Calculations on the formation of H3Ge–SiHCl–OH from SiHCl and H3Ge–OH by insertion with MP2 (Psi4) yield an insertion barrier of -47.53 kJ/mol and a reaction energy of -291.18 kJ/mol.

With r2SCAN (Psi4), we obtain for the formation of H3Si–Al(SH)–SiH3 from Al(SH) and H3Si–SiH3 by insertion an insertion barrier of 77.76 kJ/mol and a singlet-triplet gap of the attacker of 191.61 kJ/mol.

Calculations on the formation of H3Si–BF–SiH2OH from BF and H3Si–SiH2OH by insertion with ωB97M-V (Psi4, def2-TZVPD) yield an insertion barrier of 67.47 kJ/mol, a reaction energy of -143.57 kJ/mol and a singlet-triplet gap of the attacker of 359.10 kJ/mol.

With CCSD(T) at the basis limit, we obtain for the insertion of SnCl2 into H3Si-SiH3 an insertion barrier of 150.75 kJ/mol, a reaction energy of -26.81 kJ/mol and a singlet-triplet gap of the attacker of 276.66 kJ/mol.

With CCSD(T) at the basis limit, we obtain for the formation of H3C–AlCl–SiH3 from AlCl and H3C–SiH3 by insertion an insertion barrier of 178.34 kJ/mol, a reaction energy of -68.95 kJ/mol and a singlet-triplet gap of the attacker of 290.86 kJ/mol.

With ωB97M-V (PySCF), we obtain for the formation of H3C–BCl–SiF3 from BCl and H3C–SiF3 by insertion an insertion barrier of 85.64 kJ/mol, a reaction energy of -224.84 kJ/mol and a singlet-triplet gap of the attacker of 253.31 kJ/mol.

With OrbMol (a learned potential, on PBE0 structures), we obtain for the insertion of Al(CH3) into H3C-SiH3 an insertion barrier of 137.57 kJ/mol, a reaction energy of -104.26 kJ/mol and a singlet-triplet gap of the attacker of 135.27 kJ/mol.